DFT results

When tetragonal Pt$_{4}$GaSn (P4/mmm, No. 123) is calculated with MS-PBEl (remark: doubtful), the density of states within about 0.2 eV of the Fermi level is 0.343 states/eV per atom.